{"formula": "intermetallic TaNb5Mo6Al4", "sg": "C2", "case": "+2.4% equibiaxial strain in (001)", "xc": "DFT-r2SCAN", "longest distance from Ta to its first shell of neighbours [Å]": 3.211, "strain normal to the (001) plane [%]": -1.408}
{"formula": "tantalum arsenide TaAs2", "sg": "C2/m", "case": "-0.8% equibiaxial strain in (010)", "xc": "DFT-PBEsol", "longest distance from Ta to its first shell of neighbours [Å]": 3.391, "strain normal to the (010) plane [%]": 0.521}
{"formula": "lanthanum scandium tantalum oxide LaScTa2O8", "sg": "Cm", "case": "uniaxial strain ∥ [100]: -1%", "xc": "DFT-PBEsol", "longest distance from Ta to its first shell of neighbours [Å]": 2.142, "mean transverse strain [%]": 0.184}
{"formula": "Ta3WN4", "sg": "Imm2", "case": "+1% biaxial strain in the (010) plane", "xc": "DFT-r2SCAN", "longest distance from Ta to its first shell of neighbours [Å]": 2.240, "strain normal to the (010) plane [%]": -0.466}
{"formula": "intermetallic Ta2Mo3Co3", "sg": "Amm2", "case": "under 9 GPa pressure", "xc": "DFT-PBE", "longest distance from Ta to its first shell of neighbours [Å]": 3.084, "change in volume [%]": -3.681}
{"formula": "tantalum oxide Ta2O5", "sg": "Cmmm", "case": "-0.8% equibiaxial strain in (001)", "xc": "DFT-PBEsol", "longest distance from Ta to its first shell of neighbours [Å]": 2.178, "strain normal to the (001) plane [%]": 0.087}
{"formula": "Ta2W3Ge2Si8", "sg": "Fmm2", "xc": "DFT-r2SCAN", "longest distance from Ta to its first shell of neighbours [Å]": 2.688}
{"formula": "tantalum niobium vanadium carbide TaNb2VC2", "sg": "Cm", "case": "uniaxial strain ∥ [100]: +2.4%", "xc": "DFT-r2SCAN", "longest distance from Ta to its first shell of neighbours [Å]": 2.168, "mean transverse strain [%]": -0.785}
{"formula": "zirconium tantalum carbide ZrTaC2", "sg": "Pmm2", "case": "+0.5% equibiaxial strain in (010)", "xc": "DFT-PBE", "longest distance from Ta to its first shell of neighbours [Å]": 2.293, "strain normal to the (010) plane [%]": -0.268}
{"formula": "Hf2TaNbC4", "sg": "C2/m", "case": "-1.5% biaxial strain in the (001) plane", "xc": "DFT-PBE", "longest distance from Ta to its first shell of neighbours [Å]": 2.255, "strain normal to the (001) plane [%]": 0.748}
{"formula": "tantalum niobium oxide TaNb3O8", "sg": "Pmmm", "case": "+1% equibiaxial strain in (001)", "xc": "DFT-r2SCAN", "longest distance from Ta to its first shell of neighbours [Å]": 2.070, "strain normal to the (001) plane [%]": -0.444}
{"formula": "nickel tantalum oxide NiTa2O6", "sg": "P-1", "case": "-1% equibiaxial strain in (001)", "xc": "DFT-PBEsol", "longest distance from Ta to its first shell of neighbours [Å]": 2.300, "strain normal to the (001) plane [%]": 0.823}
{"formula": "TaVO5", "sg": "P21/m", "case": "+0.5% uniaxial strain along [100]", "xc": "DFT-PBEsol", "longest distance from Ta to its first shell of neighbours [Å]": 2.223, "mean transverse strain [%]": -0.086}
{"formula": "lanthanum yttrium tantalum oxide LaYTa2O8", "sg": "P2", "case": "+1% equibiaxial strain in (010)", "xc": "DFT-PBEsol", "longest distance from Ta to its first shell of neighbours [Å]": 2.210, "strain normal to the (010) plane [%]": -1.007}
{"formula": "intermetallic TaTiWMo", "sg": "Pmmn", "xc": "DFT-r2SCAN", "longest distance from Ta to its first shell of neighbours [Å]": 2.808}
{"formula": "TaNbO5", "sg": "P21/m", "case": "-1.2% uniaxial strain along [010]", "xc": "DFT-PBEsol", "longest distance from Ta to its first shell of neighbours [Å]": 2.207, "mean transverse strain [%]": 0.376}
{"formula": "titanium tantalum silicide TiTaSi4", "sg": "P2_1/m", "case": "-0.5% equibiaxial strain in (001)", "xc": "DFT (LDA)", "longest distance from Ta to its first shell of neighbours [Å]": 2.811, "strain normal to the (001) plane [%]": 0.381}
{"formula": "Ta3NbN4O4", "sg": "Cm", "case": "+1% equibiaxial strain in (001)", "xc": "DFT-r2SCAN", "longest distance from Ta to its first shell of neighbours [Å]": 2.394, "strain normal to the (001) plane [%]": -0.567}
{"formula": "HfTa2C3", "sg": "Immm", "case": "+0.75% biaxial strain in the (001) plane", "xc": "DFT-PBEsol", "longest distance from Ta to its first shell of neighbours [Å]": 2.261, "strain normal to the (001) plane [%]": -0.416}
{"formula": "Lu2TaNbO8", "sg": "Immm", "case": "-1.2% uniaxial strain along [001]", "xc": "DFT-r2SCAN", "longest distance from Ta to its first shell of neighbours [Å]": 2.034, "mean transverse strain [%]": 0.127}
{"formula": "tantalum niobium carbide Ta6NbC7", "sg": "Immm", "case": "+2% equibiaxial strain in (010)", "xc": "DFT-r2SCAN", "longest distance from Ta to its first shell of neighbours [Å]": 2.286, "strain normal to the (010) plane [%]": -0.612}
{"formula": "tantalum niobium phosphide TaNb3P4", "sg": "Pmm2", "xc": "DFT-r2SCAN", "longest distance from Ta to its first shell of neighbours [Å]": 2.541}
{"formula": "TiTa", "sg": "Cmmm", "case": "-2.4% uniaxial strain along [100]", "xc": "DFT-PBE", "longest distance from Ta to its first shell of neighbours [Å]": 2.840, "mean transverse strain [%]": 1.067}
{"formula": "TaReS2Te2", "sg": "Imm2", "case": "+1.5% equibiaxial strain in (010)", "xc": "DFT-r2SCAN", "longest distance from Ta to its first shell of neighbours [Å]": 2.401, "strain normal to the (010) plane [%]": -1.464}
{"formula": "tantalum niobium carbide TaNb2C3", "sg": "Immm", "case": "+1.5% equibiaxial strain in (001)", "xc": "DFT-PBE", "longest distance from Ta to its first shell of neighbours [Å]": 2.271, "strain normal to the (001) plane [%]": -0.840}
{"formula": "intermetallic TaMn3Zn4", "sg": "Cmmm", "case": "+0.75% equibiaxial strain in (100)", "xc": "DFT-PBEsol", "longest distance from Ta to its first shell of neighbours [Å]": 2.777, "strain normal to the (100) plane [%]": -1.264}
{"formula": "titanium niobium tantalum oxide TiNb2TaO8", "sg": "Pm", "case": "+0.8% equibiaxial strain in (010)", "xc": "DFT-r2SCAN", "longest distance from Ta to its first shell of neighbours [Å]": 2.026, "strain normal to the (010) plane [%]": -0.665}
{"formula": "LaTaSe4", "sg": "Cmc21", "case": "at 0.5 GPa", "xc": "DFT-r2SCAN", "longest distance from Ta to its first shell of neighbours [Å]": 2.805, "change in volume [%]": -1.151}
{"formula": "HfTa2TiSi4", "sg": "Pmmm", "case": "at 15 GPa", "xc": "DFT-PBEsol", "longest distance from Ta to its first shell of neighbours [Å]": 2.920, "change in volume [%]": -7.680}
{"formula": "intermetallic TaNbNi6", "sg": "Pmm2", "case": "-1.5% equibiaxial strain in (100)", "xc": "DFT-PBE", "longest distance from Ta to its first shell of neighbours [Å]": 2.630, "strain normal to the (100) plane [%]": 1.175}
{"formula": "tantalum molybdenum carbide Ta2MoC3", "sg": "C2/m", "case": "uniaxial strain ∥ [001]: +0.75%", "xc": "DFT-r2SCAN", "longest distance from Ta to its first shell of neighbours [Å]": 2.262, "mean transverse strain [%]": -0.193}
{"formula": "TiTaGeSi3", "sg": "C2", "case": "under 1.5 GPa pressure", "xc": "DFT-PBEsol", "longest distance from Ta to its first shell of neighbours [Å]": 2.825, "change in volume [%]": -0.886}